- Al1 Cu1 Zn2 (1 0 0) surface in I4/mmm, film thickness 3.8 Å: hybrid DFT (HSE06) calculated energy band gap 0.00 eV